DFT results

Formula & Space group & Case & Method & Remark & Result \\
\hline
ordered Hf0.5Zr0.5O2 & Pc & Al dopant on a Zr site complexed with a F dopant on an O site (AlZr–FO), an ordered alloy, in its lowest form at each charge & HSE06 hybrid DFT & not checked against measurements & transition level above valence band (0/-1) 5.41 eV; pressure coefficient of the transition level's height above the valence band (0/-1) 12 meV/GPa; pressure coefficient of the transition level's depth below the conduction band (0/-1) -1 meV/GPa \\
O diffusion along the Σ9 (111)/(-1-15)[1-10] asymmetric tilt grain boundary in fcc Cu & - & - & DFT (PBEsol) & the same calculation in r2SCAN missed its lab check & migration barrier of the interstitial O (along [1-10]) 0.20 eV; migration barrier of the interstitial O (along [11-2]) 1.53 eV \\
monoclinic HfO2 & P21/c & Ba on Hf's site next to S on O's site, charge +4, at a 3-fold site of O, C1 symmetry, local vibrational mode: the 2nd highest of 3, mainly a stretch of O-S & r2SCAN meta-GGA & its lab check passed, but had no case like this & isotope shift of the harmonic wavenumber (³⁴S in place of ³²S at the defect's S) -9.7 cm-1; isotope shift of the harmonic wavenumber (¹⁸O in place of ¹⁶O at an O 1.54 Å from the defect's S) -30.7 cm-1 \\
amorphous In2O3 (a-In2O3) & - & In atom (bonded to 6 O at 2.07 to 2.52 Å), defect-free, quenched sample 7 & HSE06 on r2SCAN geometries & such values missed their lab check, which had only other elements; a learned potential made the glass; the sign means little, as η is near 1 & quadrupole coupling C_Q of ¹¹⁵In 288 MHz \\
clean GaSb (110) facet & - & reaction Zn (adatom) + Ga (top layer) → Zn (top layer) + Ga (adatom) (incorporation of an adatom), 1.58 nm² cell & r2SCAN+rVV10 & - & mean length of the Zn atom's bonds to the host (in the top layer) 2.65 Å \\
amorphous In-Ga mixed oxide with a molar In-to-Ga ratio of 1:2 & - & defect-free, quenched sample 3 & HSE06 ΔSCF on r2SCAN geometries & such values missed their lab check; a learned potential made the glass & change in the mean binding-energy difference O 1s less In 3d (relative to crystalline In2O3) 0.23 eV; change in the mean binding-energy difference O 1s less Ga 2p (relative to crystalline β-Ga2O3) -0.30 eV \\
NiAl & Pm-3m & vacancy-mediated migration of In, starting from In on Ni's site and a vacancy of Ni, whose lowest pair has In moved to Al's site & r2SCAN meta-GGA & - & Bader charge of In (in the lowest state) -0.05 e; magnetic moment of In (in the lowest state) 0 μB; relaxation volume (in the lowest state) 10.1 Å³; shortest In-Ni distance (in the lowest state) 2.54 Å; shortest In-Al distance (in the lowest state) 2.76 Å \\
(001)-oriented polar orthorhombic HfO2 (space group Pca2_1) between short-circuited (0001)-oriented ruthenium electrodes & - & 8 cation planes thick, hcp Ru strained to fit the film, abrupt single-domain model, polarization counted from cubic fluorite, polarized from bottom to top, with one O moved from the film's outermost layer into the electrode at the bottom interface, one per 79 Å², neutral cell & r2SCAN+rVV10 & not checked against measurements; the electrode is strained by up to 6.4%; the moved atom left the layer that it was put in & number of electrons that the defect gives the bottom electrode's own atoms (Bader) -0.11; number of electrons that the defect gives the top electrode's own atoms (Bader) 0.04; Bader charge of the moved O -0.93 e; depth of the moved O past the electrode's first metal plane 0.42 Å \\
aqueous reaction with reactants HF and SiH3(NH2) and products SiH2F(NH2) and H2 & - & undissociated molecules at 1 mol/L in pure water, no explicit solvent & LC-ωPBE-D3(BJ)/SMD//B3LYP-D4 & checked against only a few measurements; the continuum hydrates HF too weakly & Gibbs energy of reaction at 25 °C -116.5 kJ/mol \\
sliding vdW homobilayer of GaSe (0° twist, initial stacking AbbA BccB, final stacking AbbA CaaC) & - & at -4% biaxial strain, sites lettered from the bottom, anions in capitals & r2SCAN+rVV10 & not checked against measurements & 2D elastic constant C11 of one layer 111.3 N/m; 2D elastic constant C12 of one layer 31.4 N/m \\
otherwise H-terminated Ge(111) & - & reaction I* + H* → HI(g) (recombinative desorption) at two neighbouring top atoms (Ge-I and Ge-H), 1.25 nm² cell & RPBE//r2SCAN+rVV10 & r2SCAN+rVV10 missed its lab check on barriers; no saddle was found & activation barrier 1.87 eV \\
one F atom on suspended monolayer hexagonal BN with a tetravacancy of one N and its three bonded neighbours & - & - & rev-vdW-DF2 on r2SCAN+rVV10 geometries & r2SCAN+rVV10 missed the one such barrier measured; bonds of the sheet break open; a lower site may be missing; only between two bound sites, not for getting free; leaving the opening costs more; partly strain, at r2SCAN+rVV10's lattice constant & barrier to pass through the sheet from where it lands 0.64 eV \\
TiB2 & P6/mmm & Be migration by the vacancy mechanism, on Ti's site, paired with a vacancy of Ti, rich limits set by the pure elements or spontaneous vacancies, ignoring other compounds & RPBE on r2SCAN geometries & the same calculation in r2SCAN missed its lab check; may not be converged with the cell's size; diffusion in real samples may be far faster & activation energy of diffusion with equilibrium vacancies (Ti-rich) 9.45 eV; activation energy of diffusion with equilibrium vacancies (B-rich) 6.34 eV \\
amorphous In-Ga mixed oxide with a molar In-to-Ga ratio of 3:1 & - & O atom (bonded to 2 In and 1 Ga at 1.82 to 2.23 Å), defect-free, quenched sample 8 & HSE06 on r2SCAN geometries & such values missed their lab check; a learned potential made the glass & quadrupole coupling C_Q of ¹⁷O 5.54 MHz \\
wurtzite AlN & P63mc & Cr dopant on an Al site (CrAl), charge 0, spin 3/2, about Cs symmetry, nucleus: N with 3 Al at 1.89 Å and 1 Cr at 1.97 Å, 1.97 Å from the atom with the most spin & r2SCAN on HSE06 geometries & in a test radical the isotropic part was over 25% off the all-electron value & isotropic ¹⁴N hyperfine coupling a -1.78 MHz; axial ¹⁴N hyperfine coupling b (A∥ = a + 2b) -0.79 MHz \\
amorphous Ga-Zn mixed oxide with a molar Ga-to-Zn ratio of 1:1 & - & Ga atom (bonded to 4 O; 2.44 Å from the defect) at interstitial H (charge -1; as a hydroxyl; nearest metals Zn at 2.2 Å, Zn at 2.3 Å, Ga at 2.4 Å, Ga at 2.5 Å and Zn at 2.6 Å) & LAK on r2SCAN geometries & such values missed their lab check; a learned potential made the glass; metals trap two of the electrons; includes a lasting rearrangement of the glass & quadrupole coupling C_Q of ⁷¹Ga 22.3 MHz \\
monoclinic (P21/c) ZrO2 with Lu on 6.25% of the cation sites and compensating vacancies on 1.56% of the O sites & - & clamped to the polar phase's (001) plane at 0% biaxial strain, in its own lowest orientation, one quasi-random Zr30Lu2O63 cell & DFT-LDA & not checked against measurements & computed band gap (counting any defect levels) 3.49 eV \\
anatase TiO2(001) hydroxylated to 4.7 terminal OH groups/nm² & - & Mo atom (bonded to 6 F, and to O of the surface) of intact adsorbed MoF6, coverage 0.78 per nm² & r2SCAN ΔSCF on r2SCAN+rVV10 geometries & its lab check passed, but had no case like this; the real surface's full reconstruction is left out; its calibration, in a metal, may not carry over; at best metastable, as a reacted form is lower; less sure, as electrons probably drifted into a level that the hole pulls down; functionals disagree widely; less sure for a transition metal in a compound & core-level Mo 3d5/2 binding energy (from the vacuum level of the adsorbate-free surface, calibrated to one measured line) 240.34 eV \\
Nb-substituted Ru(10-10) (one host atom replaced in the top layer) & - & - & BEEF-vdW on rescaled rev-vdW-DF2 geometries & the same calculation in rev-vdW-DF2 missed its lab check on pure metals & substitution energy (Nb taken from solid Nb, Ru returned to solid Ru) -0.97 eV; segregation energy (from the like site 4.6 Å deep, negative if this site is favored) -0.34 eV \\
clean h-La2O3(0001) surface & - & ordered monolayer of the thiol C6H6S (R-SH → RS* + H*, R = phenyl, H* on a surface anion), 2.99 molecules per nm², 2 per cell & rev-vdW-DF2 & this kind of calculation missed its lab check; such changes were mostly too negative; includes a rearrangement of the surface & change in work function on coating (the step in the vacuum level, with no band bending) 0.22 eV \\
one monolayer of SnGeTe2 in the SnS structure type, oriented with Ge,Te above and Sn,Te below & - & uniform polarization reversal at fixed lattice & r2SCAN meta-GGA & not checked against measurements & switching barrier 144.19 meV per 4-atom cell \\
gas-phase reaction BMe2(SiCl3) → BMe2 + SiCl3 & - & - & a collision-limit estimate on ωB97M(2)//PBE0-D3(BJ) & not checked against measurements & log10 of an upper bound on the high-pressure rate constant in s⁻¹ (200 °C) -22.2; log10 of an upper bound on the high-pressure rate constant in s⁻¹ (300 °C) -14.9; log10 of an upper bound on the high-pressure rate constant in s⁻¹ (400 °C) -9.8 \\
transition state of the gas-phase protolysis Si(CH3)3(N(CH3)2) + PH3 → CH3Si(CH3)2PH2 + HN(CH3)2 & - & singlet path & ωB97X-D3(BJ) & - & magnitude of the imaginary frequency 155 cm-1; total Hirshfeld charge on the first reactant's atoms 0.33 e \\
amorphous Ga-Zn mixed oxide with a molar Ga-to-Zn ratio of 1:5 & - & O atom (bonded to 4 Zn; 3.38 Å from the defect) at an O vacancy (charge 0; the missing O was bonded to 1 Ga and 3 Zn; nearest metals Zn at 1.4 Å, Zn at 1.8 Å, Zn at 1.9 Å, Ga at 3.0 Å and Zn at 3.4 Å) & LAK on r2SCAN geometries & such values missed their lab check; a learned potential made the glass; includes a lasting rearrangement of the glass & quadrupole coupling C_Q of ¹⁷O -1.67 MHz \\